Calculated properties

Crystal  Space group  Case  Theory  Remark  Result
model 3 of the SiO₂/Si(001) interface  -  O atom (bonded to 2 Si at 1.62 Å with an angle of 135°; 2.0 Å from the defect's centre; 3.0 Å into the amorphous SiO2 from the interface) at a Si dangling bond (backed by three O) with added F (charge 0; 3.9 Å into the amorphous SiO2 from the interface) in a stack  PBEsol ΔSCF on HSE06 geometries  atoms' shifts narrowly missed their lab check; one small model of the interface  O 1s core-electron binding energy shift (ΔCEBE), zeroed at the interior average of the amorphous SiO₂ film without the defect 0.08 eV; initial-state contribution to the O 1s core-level shift relative to the mean line position inside defect-free amorphous SiO₂ 0.13 eV; screening contribution to the O 1s binding-energy shift with respect to the average inside the a-SiO₂ without the defect -0.05 eV
InGaZnO₄ (indium gallium zinc oxide)  P2/m  zinc–vacancy defect pair (Zn_Ga–V_O), Ga and Zn ordered in rows, charge +1, on the O site with 2 Ga at 1.88 to 2.15 Å and 2 Zn at 1.97 Å, atom: O with 1 Zn at 1.94 Å and 3 In at 2.19 to 2.22 Å, 1.9 Å from the defect  HSE06 ΔSCF on r2SCAN geometries  such values missed their lab check  O 1s binding energy shift with respect to the corresponding site in the pristine bulk 0.20 eV; O 1s core-level binding energy shift relative to the average over O sites in the perfect crystal 0.10 eV